Computed values

1. V₄O₇F₅ [P1]: HSE06 hybrid DFT magnitude of the largest V magnetic moment within atomic spheres 0.66 μB, magnitude of the largest O magnetic moment within atomic spheres 0.10 μB
2. Sr₂TiS₈O₂₈ [P2₁/c]: r2SCAN meta-GGA electron DOS mass m_de 25 mₑ, 300 K effective density of conduction-band states N_C 3.1e+21 per cm³, splitting between the lowest and second-lowest conduction bands 0.00 eV, m_h* 13 mₑ, effective hole mass for density of states calculations 13 mₑ, VB effective density of states at 300 K 1.2e+21 per cm³